Computed values

- gaseous MnBr(CO)5, name: bromopentacarbonylmanganese: binary-encounter-Bethe (BEB) theory on G0W0 levels//ωB97X-D3(BJ) (remark: not checked against measurements) maximum total electron-impact ionization cross section 22.5 Å², electron energy at which the ionization cross section peaks 90 eV
- gas-phase dissociation As(NHMe)3⁺ → As(NHMe)2⁺ + NHMe: ωB97M-V//ωB97X-D3(BJ) (remark: not checked against measurements) D(0 K) 0.98 eV
- monoclinic ZrO2, carbon–carbon complex (CO–CO), charge -1, spin 1/2, on the O site with 4 Zr at a mean 2.21 Å and the O site with 3 Zr at a mean 2.09 Å, about C1 symmetry, nucleus: Zr with 5 O at 2.04 to 2.51 Å and 2 C at 2.14 to 2.18 Å, 2.18 Å from the atom with the most spin: PBEsol on HSE06 geometries (remark: hardly checked against measurements for such a metal; this charge is never the stable one; the orbital term is left out, and may be large; the isotropic part lacks core polarization) b(⁹¹Zr) (axial hf coupling, A∥ = a + 2b) 0.86 MHz
- wurtzite AlN with Ga on 16.7% of the cation sites and La on 16.7% of the cation sites, stress-free, one quasi-random Al32Ga8La8N48 cell, uniform polarization reversal through the layered hexagonal structure: DFT-r2SCAN (remark: the same calculation in r2SCAN+rVV10 missed its lab check; real films switch at far lower fields) intrinsic Ec from the steepest slope of the path (forward) 42.1 MV/cm, theoretical intrinsic coercivity from the steepest slope of the polarization-reversal path, backward 38.3 MV/cm